hexagonal CaAuAs (P63/mmc, hexagonal) was studied in r2SCAN with spin-orbit coupling, where its energy gap at the r²SCAN level with spin–orbit interaction equals 0.00 eV.